[r²SCAN] hydrogen interstitial (H_i) in amorphous In-W oxide with In:W = 5:1, structure 4, 165 atoms per cell, EF = EC, μ = ½E(H2) (remark: a learned potential made the glass; not checked against measurements): min. E_f over sites (charge state +1) = -1.08 eV, formation energy E_f at the most favorable site for charge -1, with the -1 state restricted to the hydride = 0.73 eV